Task: estimate the PBEsol on HSE06 geometries result for a complex of a substitutional aluminum dopant and a substitutional nitrogen dopant in cubic diamond (carbon) (charge -1, spin 1/2, about Cs symmetry, nucleus: C with 4 C at 1.49 to 1.55 Å, 1.49 Å from the atom with the most spin, mean of 2 alike).
Answer: A_iso(¹³C) -16.6 MHz, ¹³C anisotropic hyperfine parameter b (A∥ = a + 2b) 1.05 MHz and spin-up minus spin-down electron count in the atom's Voronoi cell 0.006 electrons

Q: What does HSE06 hybrid DFT give for P on C's site next to P on Si's site in 4H-SiC (P63mc) (4H polytype, charge +1, spin 1/2, on the hexagonal site of C and the quasi-cubic site of Si, about Cs symmetry, nucleus: C with 1 P at 1.80 Å and 3 Si at 1.90 to 1.91 Å, 1.8 Å from the atom with the most spin) (remark: this charge is never the stable one)?
A: The A_iso(¹³C) is 63.7 MHz, the ¹³C anisotropic hyperfine parameter b (A∥ = a + 2b) is 1.29 MHz, the spin-up minus spin-down electron count in the atom's Voronoi cell is 0.035 electrons, the Ns↑ − Ns↓ in the atom's PAW sphere is 0.008 electrons and the site-projected net spin of p character (PAW sphere) is 0.003 electrons.